First-principles data

compound, space group, functional, formation energy [eV/atom]
ordered WS₁.₅Se₀.₅, "Pmn2₁, orthorhombic", PET-OMat-S+D3(BJ) (machine-learned potential), -0.85
PtAgRh₃, "R3m, rhombohedral", PET-OMAD-S (machine-learned potential), 0.10